Q: What does PBE give for the (11-20) surface of HfZrVN3 (P3m1) (9.5 Å film) (remark: doubtful)?
A: The avg. NN distance rNN is 2.070 Å, the geometric slab thickness excluding atomic radii is 7.906 Å and the minimum nearest-neighbour distance is 1.876 Å.

Q: What does r²SCAN+D3(BJ) give for a sheet of 2H-tantalum disulphide (3-layer)?
A: The avg. NN distance rNN is 2.466 Å, the thickness between the outermost atoms is 15.22 Å and the mean interlayer d-spacing is 6.058 Å.